DFT results

We ran HSE on Ca4SiP4 (space group P-43n) and found that its computed least direct gap is 1.93 eV.
We ran HSE on titania(B) and found that its computed least direct gap is 4.60 eV. In experiments on TiO2 (anatase, I41/amd), the smallest direct gap is 3.5 eV.